With DFT (PBEsol), we obtain for HfRuRhAl [F-43m] a bulk modulus B0 of 217 GPa.

Calculations on W2RuNi [Pmm2] (-1% uniaxial strain along [001]) with r2SCAN-L yield a ⟨vF⟩ of 3.466 10⁵ m/s, an energy relative to the unstrained structure of 1.516 meV atom⁻¹ and a uniaxial normal stress (compression negative) of -3.168 GPa.

Calculations on HfPtZn2 [F-43m] with MACE-MPA-0 (machine-learned potential) yield an enthalpy of formation of -0.57 eV/atom.

Calculations on HfPt2Ag [P4/mmm] with rev-vdW-DF2 yield an electronic density of states near the Fermi level (within about 0.2 eV) of 0.269 states/eV per atom and a ⟨vF⟩ of 7.460 10⁵ m/s.